## a bilayer of ZrSSe (Se-Zr-S from the bottom) on ZrSSe (S-Zr-Se from the bottom) sliding from AbC AcB to AbC BaC stacking, sites lettered from the bottom, anions in capitals
rev-vdW-DF2 results
remark: not checked against measurements
lattice constant (fixed at the lone layer's): 3.713 Å
change in the electrostatic potential step (vacuum above minus below): -187.7 mV
switchable 2D polarization (half the magnitude of the change in the vertical dipole per area): 0.831 pC/m
2D elastic constant C11 of one layer: 71.9 N/m
2D elastic constant C12 of one layer: 14.2 N/m